* a Ge dangling bond (backed by two O and one Ge) with P in place of the Ge near the interface of GeO2 on Ge(001) (model 2), 1.2 Å into the amorphous GeO2 from interface 1: HSE06 hybrid DFT (remark: one site in one model; shallow levels aren't counted; the defect moves or rebonds away from this site; its depth differs with its charge) charge state of lowest formation energy with EF at the germanium valence band edge 2 e, thermodynamically stable charge state for EF at the Ge CBM 0.00 e